{"formula": "4H-SiC", "case": "Si-site Sn, 4H polytype, Si(h) site, q = 0, defect concentration 1×10²⁰ cm⁻³", "xc": "HSE06 (partly with r2SCAN force constants) + T-matrix and Boltzmann transport", "remark": "the same calculation in r2SCAN missed its lab check; from a small supercell, whose images affect the defect strongly", "mean defect-induced phonon scattering rate at 2 THz [ns⁻¹]": 1.1, "mean defect-induced phonon scattering rate at 3 THz [ns⁻¹]": 11, "mean defect-induced phonon scattering rate at 4 THz [ns⁻¹]": 140, "mean defect-induced phonon scattering rate at 6 THz [ns⁻¹]": 180, "mean defect-induced phonon scattering rate at 8 THz [ns⁻¹]": 70, "mean defect-induced phonon scattering rate at 12 THz [ns⁻¹]": 68}
{"formula": "beta-Ga2O3", "sg": "C2/m", "case": "Ga-site B, 1 × 10²⁰ neutral defects per cm³, boron relaxed away from the tetrahedral gallium site", "xc": "HSE06 (partly with r2SCAN force constants) + T-matrix and Boltzmann transport", "remark": "the same calculation in r2SCAN missed its lab check; the longest shear waves are probably too slow", "mean defect-induced phonon scattering rate at 1 THz [ns⁻¹]": 0.41}